crystal & symmetry & case & functional & remark & result \\
\hline
tetragonal Fe$_{2}$Co$_{2}$Ni (100) & I4mm & 7.4 Å thick film & r2SCAN & - & electronic density of states near the Fermi level (within about 0.2 eV) 0.747 states/eV per atom; spin polarization near the Fermi level -59.31 %; maximum local spin moment 3.105 μB \\
monoclinic MgMnBi$_{2}$S$_{4}$Cl$_{2}$ & C2/m & neutral H interstitial defect, supercell of 30 atoms & PBEsol+DMFT & not the ground state & highest long-lived on-site d-electron moment in the paramagnetic (PM) phase 4.799 μB; highest instantaneous on-site magnetic moment of the d electrons 4.820 μB \\
CaFeGaO4 & Cmcm & neutral O vacancy (4-fold site), 28-atom cell & N12 & doubtful: the moment doesn't fit the electron count, so bands are partly filled on this k-mesh & net spin magnetic moment per cell 1.084 μB; maximum local spin moment 3.709 μB \\
triclinic ZnAl$_{2}$Se$_{3}$Te & P1 & Ag dopant on a Zn site, 1-in-5 replacement & r2SCAN+D3(BJ) & - & net spin magnetic moment per cell 1 μB; maximum local spin moment 0.283 μB \\
tetragonal In$_{2}$GaP$_{2}$As (100) & I$\bar{4}$m2 & 8.2 Å thick film & MVS & - & electron affinity χ 4.0 eV \\
orthorhombic Pt$_{5}$NiGe$_{3}$ (010) & Amm2 & 17.3 Å thick film & r2SCAN & - & electronic density of states near the Fermi level (within about 0.2 eV) 0.271 states/eV per atom \\
kesterite CZTSe & - & W dopant on a Sn site, 1-in-5 replacement & PBEsol & - & net spin magnetic moment per cell 1.926 μB; maximum local spin moment 1.027 μB \\
orthorhombic Zr$_{2}$Cu$_{3}$Al & Fmmm & - & r2SCAN & - & ρ$_{calc}$ 7.021 g cm⁻³; average nearest-neighbor distance 2.614 Å; mean separation ⟨d⟩ between aluminum and its 3 closest neighbors 2.519 Å \\